DFT results

At the revTPSS level, Y3Mg2 in P4/mmm (remark: doubtful: it includes the strain energy of another functional's geometry) shows an E_f of -0.08 eV per atom.
According to DFT-PBEsol, HgMn2S2Te in Imm2 (remark: not the ground state) has an E_f of -0.20 eV per atom.
At the mBEEF level, PbCdSn2TeSe3 in C2 (remark: doubtful: it includes the strain energy of another functional's geometry) shows an E_f of -0.37 eV per atom.
At the DFT-r2SCAN level, IrSb in Fm-3m shows an E_f of 0.18 eV per atom.
According to r²SCAN+D4, Rb4KNaBi2 in P-6m2 (remark: doubtful: it includes the strain energy of another functional's geometry) has an E_f of -0.46 eV per atom.
At the PET-OMat-S (machine-learned potential) level, InCuPdTa in F-43m shows an E_f of -0.06 eV per atom.
At the RPA@r²SCAN level, Cu3AgO4 in Cmmm shows an E_f of -0.48 eV per atom.
According to r²SCAN+rVV10, Pt2NbS4Te2 in C2/m (remark: doubtful: it includes the strain energy of another functional's geometry) has an E_f of -0.48 eV per atom.
At the RPA@r²SCAN level, Rb2SiH6 in Fm-3m shows an E_f of -0.24 eV per atom.
At the DFT (LDA) level, Mo2Se3Te in P3m1 (remark: doubtful: it includes the strain energy of another functional's geometry) shows an E_f of -0.59 eV per atom.
At the PET-OMAD-S (machine-learned potential) level, MoPd in Pm-3m shows an E_f of 0.44 eV per atom.
At the rev-vdW-DF2 level, SnNiAuAg in P3m1 shows an E_f of 0.12 eV per atom.
According to SCAN+rVV10, SnCaCl6 in R-3 has an E_f of -1.74 eV per atom.
At the rSCAN level, VSiC2 in R3m shows an E_f of -0.02 eV per atom.
At the optB86b-vdW level, Co2TiSc in P4/mmm (remark: doubtful: it includes the strain energy of another functional's geometry) shows an E_f of -0.43 eV per atom.
At the DFT-PBEsol level, Mg2PdAl in P4/mmm shows an E_f of -0.37 eV per atom.